Simulation summary

Calculations on GeO32Sr16V7 in P-1, triclinic with r2SCAN+U (remark: the magnetic order is undecided) yield a net magnetic moment μ of 0.0 μB per atom.
Calculations on AlNOZn in Pca2_1, orthorhombic with r2SCAN+rVV10 yield a net magnetic moment μ of 0.0 μB per atom.
Calculations on AuF48In8Sc7 in R-3, rhombohedral with r2SCAN (remark: the magnetic order is undecided) yield a net magnetic moment μ of 0.0 μB per atom.
Calculations on CoGd7O16Sc8 in R-3m, rhombohedral with r2SCAN (remark: the magnetic order is undecided) yield a net magnetic moment μ of 0.3 μB per atom.
Calculations on CaHIS in P6_3mc, hexagonal with r2SCAN+rVV10 yield a net magnetic moment μ of 0.0 μB per atom.
Calculations on Ag2HgGeTe4 in I-4 with r2SCAN yield a net magnetic moment μ of 0.0 μB per atom.
With vdW-DF3-opt2, we obtain for AsGaTe in Pnma, orthorhombic a net magnetic moment μ of 0.0 μB per atom.
With B3LYP, we obtain for ordered In2Sn0.25Si1.75O7 in Cm, monoclinic a net magnetic moment μ of 0.0 μB per atom.
With r2SCAN, we obtain for Hf2N2Ni in P-3m1, trigonal (remark: the magnetic order is undecided) a net magnetic moment μ of 0.0 μB per atom.
With PBEsol, we obtain for Nb2GaC MAX phase in P63/mmc a net magnetic moment μ of 0.0 μB per atom.
With r2SCAN+rVV10, we obtain for ZrO2 in P42/nmc a net magnetic moment μ of 0.0 μB per atom.
Calculations on As16Ca11Si9 in P1, triclinic with HSE06 yield a net magnetic moment μ of 0.0 μB per atom.